DFT results

crystal  space group  theory  cell volume per atom [Å3/atom]
Sn2GeSi  Pm  DFT (r2SCAN)  27.8
hexagonal ScRuSi  -  PET-MAD-S 1.6 (machine-learned potential)  15.3